Compound  System  Theory  Remark  Quadrupole coupling C_Q of ⁷¹Ga [MHz]  Field-gradient asymmetry η
a-InGaZnO4 at a low density of 5.24 g/cm³  Ga atom (bonded to 4 O; 3.35 Å from the defect) at interstitial H (charge -1; as H on metal; nearest metals Zn at 1.7 Å, Zn at 1.8 Å, Ga at 3.3 Å, In at 3.5 Å and In at 3.6 Å)  DFT-r2SCAN  such values missed their lab check; a learned potential made the glass; usually not the lowest form at this charge; includes a lasting rearrangement of the glass; the sign means little, as η is near 1  14.4  0.95